1. CaYAu₂In₄ (Amm2, No. 38): r2SCAN number of electrons in occupied 5p states per In atom 2.4, E_F-referenced center of mass of the occupied In 5p partial DOS -3.14 eV
2. Mg₂CdO₂(SO₄) (P1̄, No. 2): r2SCAN number of electrons in occupied 4d states per Cd atom 10, DOS-weighted average of E − E_VBM over occupied Cd 4d states -6.17 eV, number of electrons in occupied 3p states per S atom 1.2, DOS-weighted average of E − E_VBM over occupied S 3p states -7.54 eV, number of electrons in occupied 2p states per O atom 5.1, DOS-weighted average of E − E_VBM over occupied O 2p states -3.18 eV
3. BiZnO₃ (P1̄, No. 2): r2SCAN number of electrons in occupied 6s states per Bi atom 1.4, DOS-weighted average of E − E_VBM over occupied Bi 6s states -8.88 eV, number of electrons in occupied 6p states per Bi atom 1.2, DOS-weighted average of E − E_VBM over occupied Bi 6p states -4.17 eV, number of electrons in occupied 3d states per Zn atom 9.9, DOS-weighted average of E − E_VBM over occupied Zn 3d states -4.82 eV
4. Ti₅TaNb₆ (Cmmm, No. 65): r2SCAN number of electrons in occupied 3d states per Ti atom 2.8, E_F-referenced center of mass of the occupied Ti 3d partial DOS -1.24 eV, number of electrons in occupied 5d states per Ta atom 4.1, E_F-referenced center of mass of the occupied Ta 5d partial DOS -1.70 eV, number of electrons in occupied 4d states per Nb atom 4.4, E_F-referenced center of mass of the occupied Nb 4d partial DOS -1.61 eV
5. C₁₄H₈Cu₂N₁₄ (P2₁/c, No. 14): r2SCAN+rVV10 number of electrons in occupied 3d states per Cu atom 9.2, DOS-weighted average of E − E_VBM over occupied Cu 3d states -2.30 eV, number of electrons in occupied 2p states per C atom 2.4, DOS-weighted average of E − E_VBM over occupied C 2p states -5.02 eV, number of electrons in occupied 2p states per N atom 3.8, DOS-weighted average of E − E_VBM over occupied N 2p states -4.00 eV
6. Sr₂Zn₃Al₄Sn (P4̄m2, No. 115): r2SCAN number of electrons in occupied 5p states per Sn atom 3.1, E_F-referenced center of mass of the occupied Sn 5p partial DOS -3.62 eV
7. Er5Ru19P12 (P-62m): r2SCAN number of electrons in occupied 5d states per Er atom 2.1, E_F-referenced center of mass of the occupied Er 5d partial DOS -2.92 eV, number of electrons in occupied 4d states per Ru atom 7.4, E_F-referenced center of mass of the occupied Ru 4d partial DOS -2.67 eV, number of electrons in occupied 3p states per P atom 3.3, E_F-referenced center of mass of the occupied P 3p partial DOS -5.16 eV
8. Au₁₄GaGe (Amm2, No. 38): r2SCAN number of electrons in occupied 4s states per Ge atom 1.7, E_F-referenced center of mass of the occupied Ge 4s partial DOS -8.02 eV, number of electrons in occupied 4p states per Ge atom 2.8, E_F-referenced center of mass of the occupied Ge 4p partial DOS -4.32 eV
9. ordered Cs₀.₅K₀.₅PbCl₃ (R3, No. 146): r2SCAN+rVV10 number of electrons in occupied 5p states per Cs atom 6.0, DOS-weighted average of E − E_VBM over occupied Cs 5p states -7.34 eV, number of electrons in occupied 3p states per K atom 6.0, DOS-weighted average of E − E_VBM over occupied K 3p states -12.72 eV, number of electrons in occupied 6s states per Pb atom 2.0, DOS-weighted average of E − E_VBM over occupied Pb 6s states -6.48 eV
10. ordered Cs₀.₂Rb₀.₈F (C2/m, No. 12): r2SCAN number of electrons in occupied 5p states per Cs atom 5.9, DOS-weighted average of E − E_VBM over occupied Cs 5p states -5.18 eV, number of electrons in occupied 4p states per Rb atom 6.0, DOS-weighted average of E − E_VBM over occupied Rb 4p states -7.50 eV, number of electrons in occupied 2p states per F atom 5.8, DOS-weighted average of E − E_VBM over occupied F 2p states -0.37 eV
11. Sc5Sn2Bi2 (Cmce): r2SCAN number of electrons in occupied 6s states per Bi atom 1.7, E_F-referenced center of mass of the occupied Bi 6s partial DOS -11.39 eV, number of electrons in occupied 6p states per Bi atom 4.0, E_F-referenced center of mass of the occupied Bi 6p partial DOS -2.90 eV
12. Ni₁₂IrGe₃ (P4/mmm, No. 123): r2SCAN number of electrons in occupied 4p states per Ge atom 3.1, E_F-referenced center of mass of the occupied Ge 4p partial DOS -4.99 eV
13. Ba₃Ag₂Zn₉ (Immm, No. 71): r2SCAN number of electrons in occupied 5p states per Ba atom 6.0, E_F-referenced center of mass of the occupied Ba 5p partial DOS -14.07 eV, number of electrons in occupied 4d states per Ag atom 9.9, E_F-referenced center of mass of the occupied Ag 4d partial DOS -5.12 eV, number of electrons in occupied 3d states per Zn atom 10, E_F-referenced center of mass of the occupied Zn 3d partial DOS -7.42 eV
14. TaMnRuGe (F4̄3m, No. 216): r2SCAN number of electrons in occupied 5d states per Ta atom 3.9, DOS-weighted average of E − E_VBM over occupied Ta 5d states -3.67 eV, number of electrons in occupied 3d states per Mn atom 6.1, DOS-weighted average of E − E_VBM over occupied Mn 3d states -1.73 eV, number of electrons in occupied 4d states per Ru atom 7.4, DOS-weighted average of E − E_VBM over occupied Ru 4d states -3.57 eV
15. Y₅Bi₃S (P6₃/mcm, No. 193): r2SCAN+rVV10 number of electrons in occupied 3p states per S atom 4.7, E_F-referenced center of mass of the occupied S 3p partial DOS -4.97 eV
16. KCoPO₄·H₂O (Pc, No. 7): r2SCAN+U number of electrons in occupied 3p states per K atom 6.0, DOS-weighted average of E − E_VBM over occupied K 3p states -12.08 eV, number of electrons in occupied 3d states per Co atom 7.2, DOS-weighted average of E − E_VBM over occupied Co 3d states -2.43 eV, number of electrons in occupied 1s states per H atom 0.4, DOS-weighted average of E − E_VBM over occupied H 1s states -8.13 eV
17. AuGa (Pnma): r2SCAN number of electrons in occupied 5d states per Au atom 9.5, E_F-referenced center of mass of the occupied Au 5d partial DOS -5.50 eV, number of electrons in occupied 4s states per Ga atom 1.3, E_F-referenced center of mass of the occupied Ga 4s partial DOS -6.60 eV, number of electrons in occupied 4p states per Ga atom 2.2, E_F-referenced center of mass of the occupied Ga 4p partial DOS -4.29 eV
18. Y₄CBiSb (Cmcm, No. 63): r2SCAN+rVV10 number of electrons in occupied 4d states per Y atom 2.0, number of electrons in occupied 2p states per C atom 3.3, E_F-referenced center of mass of the occupied C 2p partial DOS -2.73 eV, number of electrons in occupied 6s states per Bi atom 1.6, E_F-referenced center of mass of the occupied Bi 6s partial DOS -11.69 eV, number of electrons in occupied 6p states per Bi atom 3.8
19. C₁₀H₈ClN₃O₂Zn (P1̄, No. 2): r2SCAN+rVV10 number of electrons in occupied 2p states per N atom 3.3, DOS-weighted average of E − E_VBM over occupied N 2p states -4.94 eV, number of electrons in occupied 1s states per H atom 0.7, DOS-weighted average of E − E_VBM over occupied H 1s states -5.90 eV, number of electrons in occupied 3p states per Cl atom 5.7, DOS-weighted average of E − E_VBM over occupied Cl 3p states -1.40 eV
20. Ti4V2Ga3C3 (C2/c): r2SCAN number of electrons in occupied 4p states per Ga atom 2.3, E_F-referenced center of mass of the occupied Ga 4p partial DOS -2.90 eV, number of electrons in occupied 2p states per C atom 3.3, E_F-referenced center of mass of the occupied C 2p partial DOS -3.92 eV
21. AcGaSe₂ (P2₁/m, No. 11): r2SCAN+rVV10 number of electrons in occupied 4p states per Se atom 4.5, DOS-weighted average of E − E_VBM over occupied Se 4p states -2.30 eV
22. AgGa(IO3)4 (P-1): r2SCAN+rVV10 number of electrons in occupied 5p states per I atom 2.2, DOS-weighted average of E − E_VBM over occupied I 5p states -5.67 eV, number of electrons in occupied 2p states per O atom 4.9, DOS-weighted average of E − E_VBM over occupied O 2p states -3.01 eV
23. CrNbI6 (Cm): r2SCAN+U+rVV10 number of electrons in occupied 3d states per Cr atom 4.7, DOS-weighted average of E − E_VBM over occupied Cr 3d states -2.75 eV, number of electrons in occupied 4d states per Nb atom 4.0, DOS-weighted average of E − E_VBM over occupied Nb 4d states -2.71 eV, number of electrons in occupied 5p states per I atom 5.2, DOS-weighted average of E − E_VBM over occupied I 5p states -2.79 eV
24. Ba₄Pd₅As₅ (Cmcm, No. 63): r2SCAN number of electrons in occupied 4p states per As atom 4.1, E_F-referenced center of mass of the occupied As 4p partial DOS -2.78 eV
25. LaAu₂ZnAl₂ (P3̄m1, No. 164): r2SCAN number of electrons in occupied 3d states per Zn atom 10, E_F-referenced center of mass of the occupied Zn 3d partial DOS -7.94 eV, number of electrons in occupied 3p states per Al atom 2.6, E_F-referenced center of mass of the occupied Al 3p partial DOS -3.41 eV
26. Zr₃NiIrAuZn₃ (P6̄, No. 174): r2SCAN number of electrons in occupied 5d states per Au atom 9.6, E_F-referenced center of mass of the occupied Au 5d partial DOS -5.35 eV, number of electrons in occupied 3d states per Zn atom 9.9, E_F-referenced center of mass of the occupied Zn 3d partial DOS -7.33 eV
27. La₂₁Fe₈Sn₇C₁₂ (Fm3̄m, No. 225): r2SCAN number of electrons in occupied 5d states per La atom 2.0, E_F-referenced center of mass of the occupied La 5d partial DOS -1.97 eV, number of electrons in occupied 4f states per La atom 0.1, E_F-referenced center of mass of the occupied La 4f partial DOS -1.54 eV, number of electrons in occupied 3d states per Fe atom 6.6, E_F-referenced center of mass of the occupied Fe 3d partial DOS -2.64 eV
28. NiPt₃Sn (Pnma, No. 62): r2SCAN number of electrons in occupied 3d states per Ni atom 8.7, E_F-referenced center of mass of the occupied Ni 3d partial DOS -2.08 eV, number of electrons in occupied 5d states per Pt atom 9.1, E_F-referenced center of mass of the occupied Pt 5d partial DOS -3.58 eV, number of electrons in occupied 5s states per Sn atom 1.4, E_F-referenced center of mass of the occupied Sn 5s partial DOS -8.58 eV
29. SrSn(AsO₄)₂ (P3̄, No. 147): r2SCAN number of electrons in occupied 4p states per As atom 1.2, DOS-weighted average of E − E_VBM over occupied As 4p states -4.57 eV, number of electrons in occupied 2p states per O atom 5.0, DOS-weighted average of E − E_VBM over occupied O 2p states -2.33 eV
30. Nb12Sn3Ge (Pmmm): r2SCAN number of electrons in occupied 4d states per Nb atom 4.3, E_F-referenced center of mass of the occupied Nb 4d partial DOS -1.81 eV, number of electrons in occupied 5s states per Sn atom 1.2, E_F-referenced center of mass of the occupied Sn 5s partial DOS -8.34 eV, number of electrons in occupied 5p states per Sn atom 2.8, E_F-referenced center of mass of the occupied Sn 5p partial DOS -3.18 eV
31. TiPd₅Ge (P4/mmm, No. 123): r2SCAN number of electrons in occupied 4p states per Ge atom 2.8, E_F-referenced center of mass of the occupied Ge 4p partial DOS -4.44 eV
32. Ac₂TiVO₆ (P2₁/c, No. 14): r2SCAN+U number of electrons in occupied 3d states per V atom 3.4, DOS-weighted average of E − E_VBM over occupied V 3d states -1.60 eV, number of electrons in occupied 2p states per O atom 4.8, DOS-weighted average of E − E_VBM over occupied O 2p states -4.96 eV